Crystal; System; Theory; Remark; Result
the gas-phase oxidative addition Ru(CO)4 + NH3 → RuH(NH2)(CO)4; -; r2SCAN-D4//ωB97X-D3(BJ); the same calculation in ωB97M-V missed its lab check on transition metals' reaction enthalpies; enthalpy change of the reaction at 298 K -13.0 kJ mol⁻¹
gas-phase reaction WO2I → WOI + O; -; ωB97M-V//PBE0-D3(BJ); not checked against measurements; reaction enthalpy Δ_rH at T = 298 K 666.0 kJ mol⁻¹
the gas-phase reaction InH2(OEt) → InH3 + MeCHO; -; r2SCAN-D4//PBE0-D3(BJ); not checked against measurements; reaction enthalpy ΔH_r at T = 298 K 104.2 kJ mol⁻¹
gas-phase reaction NbI4 → NbI3 + I; -; CCSD(T)//PBE0-D3(BJ); not checked against measurements; reaction enthalpy Δ_rH at T = 298 K 273.2 kJ mol⁻¹
gas-phase reaction Hf(CH3O)(MeCp)2(CH3) → Hf(CH3O)(MeCp)(CH3) + MeCp; -; r2SCAN+rVV10//PBE0-D3(BJ); not checked against measurements; reaction enthalpy Δ_rH at T = 298 K 374.3 kJ mol⁻¹
gas-phase reaction Zn(C2H5)(dmap) → Zn(dmap) + C2H5; dmap: 1-dimethylamino-2-propoxide; rev-vdW-DF2//PBE0-D3(BJ); not checked against measurements; reaction enthalpy Δ_rH at T = 298 K 272.7 kJ mol⁻¹
gas-phase reaction SiH3(tBu) → SiH2 + isobutane; -; CCSD(T)//PBE0-D3(BJ); -; reaction enthalpy ΔH_r at T = 298 K 214.3 kJ mol⁻¹
the gas-phase reaction Ga(acac)3 + HF → GaF(acac)2 + Hacac; acac: acetylacetonato; ωB97M-V//PBE0-D3(BJ); not checked against measurements; "reaction enthalpy ΔH_r at T = 298 K 20.9 kJ mol⁻¹; reaction free energy at 298 K and 1 bar 1 kJ mol⁻¹; reaction free energy at 500 K and 1 bar -14 kJ mol⁻¹; reaction free energy at 700 K and 1 bar -27 kJ mol⁻¹"
the gas-phase reaction SiMe3(nPr) → SiHMe3 + propene; -; CCSD(T)//PBE0-D3(BJ); not checked against measurements; reaction enthalpy ΔH_r at T = 298 K 114.5 kJ mol⁻¹
gas-phase silylation reaction CrO2Cl2 + Si2H6 → CrO2(SiH3)Cl + SiH3Cl; -; PBE0-D3(BJ)//ωB97X-D3(BJ); "not checked against measurements; a species has a lower, rearranged form"; enthalpy change of the reaction at 298 K -39.4 kJ mol⁻¹
the gas-phase silylation WCl5 + Si2H6 → W(SiH3)Cl4 + SiH3Cl; -; PBE0-D3(BJ)//ωB97X-D3(BJ); "not checked against measurements; strong spin-orbit coupling is left out"; enthalpy change of the reaction at 298 K -12.4 kJ mol⁻¹
the gas-phase reaction CH2CHNH2 → CH2CNH + H2; -; rev-vdW-DF2//PBE0-D3(BJ); not checked against measurements; reaction enthalpy Δ_rH at T = 298 K 113.6 kJ mol⁻¹
gas-phase reaction WHBr5 → WBr4 + HBr; -; ωB97M-V//PBE0-D3(BJ); "not checked against measurements; unsure, as CCSD(T) disagrees"; "reaction enthalpy ΔH_r at T = 298 K -46.7 kJ mol⁻¹; reaction free energy at 298 K and 1 bar -88 kJ mol⁻¹; reaction free energy at 500 K and 1 bar -115 kJ mol⁻¹; reaction free energy at 700 K and 1 bar -141 kJ mol⁻¹"
gas-phase reaction GeH3(iPr) → GeH2 + C3H8; -; PBE0-D3(BJ); not checked against measurements; "reaction enthalpy ΔH_r at T = 298 K 138.4 kJ mol⁻¹; ΔS_rxn at 298 K and 1 bar 150 J/(mol K)"
gas-phase reaction Ir(Me-amd)(chd) + H2 → IrH(chd) + HMe-amd; Me-amd: N,N'-dimethylacetamidinato, chd: 1,3-cyclohexadiene; ωB97M(2)//PBE0-D3(BJ); not checked against measurements; reaction enthalpy ΔH_r at T = 298 K 156.9 kJ mol⁻¹
the gas-phase reaction MoOF4 + Si(NH2)4 → MoO(NH2)F3 + SiF(NH2)3; "second reactant: a molecular model of an amino group; surface modeled: silicon nitride"; PBE0-D3(BJ)//ωB97X-D3(BJ); not checked against measurements; enthalpy change of the reaction at 298 K -45.2 kJ mol⁻¹
gas-phase ligand exchange RuCp2 + AlCl3 → RuCpCl + AlCpCl2; -; ωB97M-V//ωB97X-D3(BJ); not checked against measurements; "enthalpy change of the reaction at 298 K 247.3 kJ mol⁻¹; Gibbs free energy change for the reaction at 100 °C and 1 bar 219.3 kJ mol⁻¹; Gibbs free energy change for the reaction at 200 °C and 1 bar 212.4 kJ mol⁻¹; Gibbs free energy change for the reaction at 300 °C and 1 bar 205.6 kJ mol⁻¹; Gibbs free energy change for the reaction at 400 °C and 1 bar 198.9 kJ mol⁻¹"
gas-phase reaction Zn(iPr-amd)(C2H5) → Zn(CH3CH(CH3)NC(CH3)NH)(C2H5) + CH3CHCH2; iPr-amd: N,N'-diisopropylacetamidinate; optB88-vdW//PBE0-D3(BJ); not checked against measurements; reaction enthalpy Δ_rH at T = 298 K 73.5 kJ mol⁻¹
gas-phase reaction GeCl3(NHMe) → GeHCl3 + HN=CH2; -; CCSD(T)//PBE0-D3(BJ); not checked against measurements; reaction enthalpy ΔH_r at T = 298 K 127.3 kJ mol⁻¹
gas-phase abstraction MoH2Cp2 + H → MoHCp2 + H2; -; r2SCAN-D4//ωB97X-D3(BJ); the same calculation in ωB97M-V missed its lab check on transition metals' reaction enthalpies; enthalpy change of the reaction at 298 K -148.3 kJ mol⁻¹
gas-phase reaction Nb(OMe)5 + H2O → Nb(OH)(OMe)4 + MeOH; -; CCSD(T)//PBE0-D3(BJ); not checked against measurements; reaction enthalpy ΔH_r at T = 298 K 8.8 kJ mol⁻¹
gas-phase reaction Ag(OMe) → AgH + HCHO; -; CCSD(T)//PBE0-D3(BJ); not checked against measurements; reaction enthalpy ΔH_r at T = 298 K 35.8 kJ mol⁻¹
the gas-phase reaction MoOCl4 + HOSiH2OSiH2OH → Mo(OSiH2OSiH2OH)(OH)Cl4; "second reactant: a molecular model of a pair of neighbouring silanols; surface modeled: silica"; PBE0-D3(BJ)//ωB97X-D3(BJ); not checked against measurements; enthalpy change of the reaction at 298 K 3.1 kJ mol⁻¹
ZnCl2 + SiCl3 → ZnCl + SiCl4 (abstraction, gas phase); -; CCSD(T)//ωB97X-D3(BJ); -; enthalpy change of the reaction at 298 K -18.3 kJ mol⁻¹